Simulation summary

CdS in Fm-3m, on the lattice of MnS / PET-OMat-S (machine-learned potential) / polycrystalline longitudinal elastic wave velocity vl: 6.252 km s⁻¹ / shear sound speed (polycrystalline): 2.310 km s⁻¹ / elastic Debye temperature θD: 313.9 K; vs experiment: unstrained CdS (hexagonal, P63mc): Debye temperature = 215 K; unstrained CdS (hexagonal, class 6mm, P63mc): transverse speed of sound = 1.8 km/s (piezoelectrically stiffened shear mode v4D); unstrained CdS (wurtzite, P63mc): longitudinal speed of sound = 4.24 km/s
TaWS4, isolated sheet / DFT (LDA) / density of electronic states g(E) within roughly 0.2 eV on either side of the Fermi level: 0.415 states/eV per atom
ordered Si0.25Ge0.75O2 in Immm, No. 71, -1.5% biaxial strain parallel to (001) / DFT (PBE) / computed Eg (direct): 2.680 eV
alpha-NiS in P63/mmc, No. 194 / MACE-MPA-0 (machine-learned potential) / ΔHf: -0.27 eV atom⁻¹; vs experiment: formation enthalpy = -92.8 kJ/mol (NiAs type, 298 K)
MgSnO2 in Imma, No. 74 / PBE+D3(BJ) / density ρ: 4.429 g/cc / average nearest-neighbor distance ⟨dNN⟩: 2.058 Å / lattice parameter along the a axis: 5.530 Å / lattice parameter b: 5.578 Å / lattice parameter c: 8.509 Å / average nearest-neighbor distance at the 4-coordinate Mg site: 2.003 Å
ordered KI0.5Br0.5 in P4/mmm, No. 123 / hybrid DFT (HSE06) / computed Eg (direct): 5.175 eV
ordered ZnS0.75Se0.25 in Pm, No. 6 / DFT (PBEsol) / average nearest-neighbor distance at the 4-coordinate Zn site: 2.352 Å
delafossite CuRhO2, shear strain of +0.75% between the [0001] and [1-100] directions / DFT (r2SCAN) (remark: doubtful) / mh* (harmonic average over directions): 2.098 m₀
In4PAs2Sb in Pmm2, -1.2% biaxial strain in the (001) plane / DFT (PBEsol) / strain energy: 1.934 meV atom⁻¹ / avg. in-plane stress (+ = tension): -0.893 GPa
NbVO4 in Cmmm / BLYP / cell volume per atom: 11.5 Å^3/atom
Zr9MoCr3Ni in P63/mmc, No. 194 / DFT (PBE) / magnetic moment: 0.00 Bohr magnetons per atom
TaWSSe3 in P3m1, No. 156, [11-20] axis strained by -3%, remaining dimensions unchanged / PBE+D3(BJ) / density of electronic states g(E) within roughly 0.2 eV on either side of the Fermi level: 0.447 states/eV per atom / strain energy: 11.35 meV atom⁻¹ / axial stress under uniaxial loading (tensile positive): -6.324 GPa